DFT results

H-covered 4H-SiC(000-1), reaction AlCH3(g) + H* → AlH(CH3)* (insertion in a surface bond) at a surface C atom, 0.98 nm² cell / transition-state theory on rev-vdW-DF2//r²SCAN+rVV10 (remark: not checked against measurements) / log10 of the gas-surface reaction rate in s⁻¹ per free site at a reactant gas pressure of 1 Torr and 1100 °C -2.1 / log10 of the gas-surface reaction rate in s⁻¹ per free site at a reactant gas pressure of 1 Torr and 1350 °C -1.1 / log10 of the gas-surface reaction rate in s⁻¹ per free site at a reactant gas pressure of 1 Torr and 1600 °C -0.4
clean Si(001)-2×1, with its top layer of Sb, reaction In (adatom) + Sb (top layer) → In (top layer) + Sb (adatom) (incorporation of an adatom), 2.36 nm² cell / r²SCAN+rVV10 (remark: includes a rearrangement of the surface) / mean length of the In atom's bonds to the host (as an adatom) 3.19 Å